Calculated properties

Compound	Space group	System	Functional	DOS within ~0.4 eV of E_F [states/eV per atom]
Yb2CN2O2	P-3m1	Se substituting for N, 1 in 8	DFT (PBEsol)	3.544